Formula; Case; Method; Remark; Lower bound on log10 of the Mo(110)-to-fluorinated-Al2O3 uptake rate ratio (250 °C); Lower bound on log10 of the Mo(110)-to-fluorinated-Al2O3 uptake rate ratio (400 °C); Lower bound on log10 of the Mo(110)-to-fluorinated-Al2O3 uptake rate ratio (550 °C); log10 uptake-rate ratio Mo(110) / fluorinated Al2O3, upper limit, at 250 °C; log10 uptake-rate ratio Mo(110) / fluorinated Al2O3, upper limit, at 400 °C; log10 uptake-rate ratio Mo(110) / fluorinated Al2O3, upper limit, at 550 °C
clean Mo(110) against amorphous Al2O3 bearing 7.2 F/nm²; initial uptake of MoCl5 with no inhibitor, precursor partial pressure 10 Pa; transition-state theory on rev-vdW-DF2//r2SCAN+rVV10 (no better than guessing on published processes); "this method missed its lab check on sticking probabilities; first steps on ideal surfaces, not a film's selectivity; one patch of a glass that a learned potential made; the limits are for a further step that takes 1 s or no time; the slab has a lower form; this approach missed its lab check on selectivity; uptake on Mo(110) may be too high; uptake on fluorinated Al2O3 may be too low"; 0.0; 0.0; 0.2; 11.2; 12.8; 13.9